Calculated properties

BaAg₂Ge₂(100) slab (I4/mmm, No. 139), slab thickness = 9.1 Å by r²SCAN => average nearest-neighbor distance 2.730 angstrom, vertical distance between the film's topmost and bottommost nuclei 7.147 angstrom, closest atom–atom distance 2.416 angstrom
La3RhPt2Sn3 (P-62m), (10-10) surface, 13.1 Å film by r²SCAN => average nearest-neighbor distance 2.882 angstrom, vertical distance between the film's topmost and bottommost nuclei 11.69 angstrom, closest atom–atom distance 2.758 angstrom
TlGaSe₂(100) slab (I4/mcm, No. 140), slab thickness = 15.9 Å by r²SCAN => average nearest-neighbor distance 2.633 angstrom, vertical distance between the film's topmost and bottommost nuclei 14.74 angstrom, closest atom–atom distance 2.411 angstrom
ScCuSe₂(001) slab (C2/m, No. 12), slab thickness = 11.7 Å by HSE06 => average nearest-neighbor distance 2.503 angstrom, vertical distance between the film's topmost and bottommost nuclei 9.646 angstrom, closest atom–atom distance 2.444 angstrom
Ga₂AlP₂Sb(010) slab (Imm2, No. 44), slab thickness = 12.0 Å by HSE06 => average nearest-neighbor distance 2.403 angstrom, vertical distance between the film's topmost and bottommost nuclei 10.46 angstrom, closest atom–atom distance 2.357 angstrom
Li₄CuNBr₂(100) slab (Immm, No. 71), slab thickness = 5.5 Å by r²SCAN => average nearest-neighbor distance 2.097 angstrom, vertical distance between the film's topmost and bottommost nuclei 3.870 angstrom, closest atom–atom distance 1.776 angstrom
La4RuCuAu2 (Pmm2) by r²SCAN (remark: doubtful: two programs disagree under PBEsol) => average nearest-neighbor distance 2.859 angstrom, average distance from Cu to its 2 nearest neighbors 2.821 angstrom
Ta₂N(112̄0) slab (P3̄1m, No. 162), slab thickness = 7.9 Å by r²SCAN => average nearest-neighbor distance 2.103 angstrom, vertical distance between the film's topmost and bottommost nuclei 6.606 angstrom, closest atom–atom distance 2.072 angstrom
SrMg6La5, (001) film, about 8 Å thick ({110} on the underlying cubic axes), with Nd for the outermost La by GGA-PBEsol => average nearest-neighbor distance 3.366 angstrom, vertical distance between the top and bottom atoms 5.515 angstrom, d_NN between a substituted site and the rest of the film 3.343 angstrom
LiTiTe₂(101̄0) slab (P3̄m1, No. 164), slab thickness = 10.1 Å by r²SCAN => average nearest-neighbor distance 2.783 angstrom, vertical distance between the film's topmost and bottommost nuclei 9.315 angstrom, closest atom–atom distance 2.654 angstrom
VZnGa₂(100) slab (I4̄m2, No. 119), slab thickness = 5.4 Å by GGA-PBEsol => average nearest-neighbor distance 2.590 angstrom, vertical distance between the film's topmost and bottommost nuclei 3.941 angstrom, closest atom–atom distance 2.530 angstrom
Ta₂NbC₃(101̄0) slab (P3̄m1, No. 164), slab thickness = 5.4 Å by r²SCAN => average nearest-neighbor distance 2.038 angstrom, vertical distance between the film's topmost and bottommost nuclei 4.306 angstrom, closest atom–atom distance 2.001 angstrom
CrNbCN(112̄0) slab (R3m, No. 160), slab thickness = 7.6 Å by GGA-PBEsol => average nearest-neighbor distance 1.920 angstrom, vertical distance between the film's topmost and bottommost nuclei 6.169 angstrom, closest atom–atom distance 1.762 angstrom
Al₂SbBi(110) slab (I4̄2d, No. 122), slab thickness = 13.3 Å by HSE06 => average nearest-neighbor distance 2.682 angstrom, vertical distance between the film's topmost and bottommost nuclei 11.71 angstrom, closest atom–atom distance 2.649 angstrom
VRu₂Zn(110) slab (Fm3̄m, No. 225), slab thickness = 4.2 Å by r²SCAN => average nearest-neighbor distance 2.365 angstrom, vertical distance between the film's topmost and bottommost nuclei 2.655 angstrom, closest atom–atom distance 2.281 angstrom
ordered In₀.₅Al₀.₅Se(100) slab (P1̄, No. 2), slab thickness = 14.8 Å by GGA-PBEsol => average nearest-neighbor distance 2.522 angstrom, vertical distance between the film's topmost and bottommost nuclei 13.48 angstrom, closest atom–atom distance 2.265 angstrom